- tetragonal Mg9In4 (space group I4/m, no. 87): r2SCAN+SOC density of states within about 0.4 eV of the Fermi level 0.355 states/eV per atom
- orthorhombic ZrIrP (space group Pnma, no. 62): GGA-PBEsol density of states within about 0.4 eV of the Fermi level 0.245 states/eV per atom, shear modulus (Hill average) 117.4 GPa, Young's modulus (Hill average) 302.7 GPa, Poisson's ratio (Hill average) 0.289, longitudinal speed of sound in a polycrystal 5.858 km/s, transverse speed of sound in a polycrystal 3.191 km/s